DFT results

α-cristobalite SiO2(101) with 4.9 single silanols per nm², band of the rock of CH3 bonded to C (mixed with the twist of CH2 bonded to C and Mo; the higher in wavenumber of 2 such; one mode per cell) at the reacting site after the step O-MoCl4* + AlEt3 → O-MoEtCl3* + AlEt2Cl (earlier: MoCl5 binds at O-H and loses Cl as HCl), 1.6 nm² cell by DFT-PBEsol (remark: such values missed their lab check in r2SCAN+rVV10; another conformer than in r2SCAN+rVV10; the product may have lower forms) => harmonic vibrational frequency 1167 1/cm
a-InGaZnO₄ with 6.9 surface OH sites per nm², band of the O-H stretch of weakly hydrogen-bonded OH bonded to two Zn (one mode per cell) at the reacting site after the step O-H* + O-MoO2Cl* → (O)2MoO2* + HCl (earlier: MoO2Cl2 binds at O-H and loses Cl as HCl), 1.2 nm² cell by DFT-PBEsol (remark: such values missed their lab check in r2SCAN+rVV10; one small patch, and a learned potential made the glass; the product may have lower forms) => harmonic vibrational frequency 3645 1/cm
Si (001) (2×1 phase, H-capped elsewhere), band of the scissor of GeH2 bonded to Ge and Si (one mode per cell) at the reacting site after the step Ge2H6(g) → Ge2H5* + H* (at the two atoms of one dimer (bare Si and bare Si)), 2.4 nm² cell by r²SCAN+rVV10 (remark: the product may have lower forms) => harmonic vibrational frequency 858 1/cm, ω_harm (D in place of H) 611 1/cm
aluminum nitride (AlN), pair made of Al-site Si and Al-site Ti, charge -1, C1 symmetry, local vibrational mode: the only one, mainly a stretch of N-Si by DFT-r2SCAN => harmonic frequency 968 1/cm, harmonic wavenumber for ²⁸Si → ³⁰Si isotopic substitution at the Si atom of the defect 961 1/cm, harmonic frequency ω with nitrogen-15 substituted for one nitrogen-14 atom at a distance of 1.68 Å from the defect's silicon 945 1/cm
Ru(0001) with hcp-site O at one-quarter-monolayer coverage in a (2×2) arrangement, band of the bend of CH bonded to two C and Ru (the 5th highest in wavenumber of 5 such; one mode per cell) at the reacting site after the step RuCp2 → C10H9Ru* + H* (RuCp2 dissociates at a C-H bond of a ring), 1.0 nm² cell by DFT-PBEsol (remark: such values missed their lab check in r2SCAN+rVV10; the product may have lower forms) => harmonic vibrational frequency 778 1/cm
β-Si3N4(0001) with 6.0 NH2 and 6.0 NH per nm², band of the N-C stretch of CH2 bonded to C and N (mixed with the rock of CH3 bonded to C; C-C stretch of CH3 bonded to C; one mode per cell) at the reacting site after the step N-Hf(NH2)(NEtMe)2* + NH3 → N-Hf(NH2)2(NEtMe)* + HNEtMe (earlier: Hf(NEtMe)4 binds at N-H and loses NEtMe as HNEtMe, then NH3 replaces the grafted group's NEtMe with NH2, releasing HNEtMe), 1.5 nm² cell by rev-vdW-DF2 (remark: such values missed their lab check in r2SCAN+rVV10; the product may have lower forms) => harmonic vibrational frequency 875 1/cm
magnesia (MgO), pair made of Mg-site B and a missing O atom, charge +2, Cs symmetry, local vibrational mode: the 3rd highest of 4, mostly of atoms other than the defect's B by RPBE at r²SCAN's lattice (remark: its lab check passed, but had no case like this) => harmonic frequency 834 1/cm
hexagonal lanthanum(III) oxide, pair made of La-site Al and La-site Hf, charge +1, C1 but nearly Cs symmetry, local vibrational mode: the 3rd highest of 5 by PBEsol at r²SCAN's lattice (remark: its lab check passed, but had no case like this) => harmonic frequency 608 1/cm
a-HfO₂ with 6.7 surface OH sites per nm², band of the bend of OH bonded to two Hf (the highest in wavenumber of 5 such; one mode per cell) at the reacting site after the step O-H* + O-HfCl3* → (O)2HfCl2* + HCl (earlier: HfCl4 binds at O-H and loses Cl as HCl), 1.2 nm² cell by rev-vdW-DF2 (remark: such values missed their lab check in r2SCAN+rVV10; one small patch, and a learned potential made the glass; the product may have lower forms) => harmonic vibrational frequency 928 1/cm
hydroxylated α-Al₂O₃(0001) slab bearing 15.3 bridging OH per square nanometer of surface, band of the rock of CH2 bonded to C and Ru (mixed with the twist of CH2 bonded to C and Ru; the 2nd highest in wavenumber of 3 such; one mode per cell) at the reacting site after the step Ru(dmbd)(CO)3 → Ru(dmbd)(CO)2* + CO (dmbd = 2,3-dimethylbutadiene), 1.4 nm² cell by rev-vdW-DF2 (remark: such values missed their lab check in r2SCAN+rVV10; the product may have lower forms) => harmonic vibrational frequency 797 1/cm
clean Rh(111) surface, band of the symmetric C-H stretch of CH3 bonded to In (2 modes per cell) at the reacting site after the step InMe3 → InMe2* + Me*, 1.0 nm² cell by rev-vdW-DF2 (remark: such values missed their lab check in r2SCAN+rVV10; the product may have lower forms) => mean harmonic wavenumber weighted by IR intensity 2940 1/cm